Crystal & Case & Method & Result \\
\hline
I in place of one Ta atom 3.3 Å below the N-terminated ε-TaN(10-11) surface & - & rev-vdW-DF2 & Δz of I from the topmost clean-surface atoms (positive outward) -3.00 Å; deviation of the iodine atom from the regular lattice position 0.38 Å; I–N nearest-neighbour distance 2.29 Å; I–Ta nearest-neighbour distance 2.64 Å; AIM atomic charge q_I 0.19 e; largest shift in a host atom's position 0.35 Å \\
I substituting for one Si atom at a depth of 2.8 Å in Si/Ti-terminated C54-TiSi$_2$(131) & indexed with a < b < c & rev-vdW-DF2 & Δz of I from the topmost clean-surface atoms (positive outward) -2.72 Å; deviation of the iodine atom from the regular lattice position 0.11 Å; I–Ti nearest-neighbour distance 2.62 Å; I–Si nearest-neighbour distance 2.76 Å; AIM atomic charge q_I -0.64 e; largest shift in a host atom's position 0.55 Å \\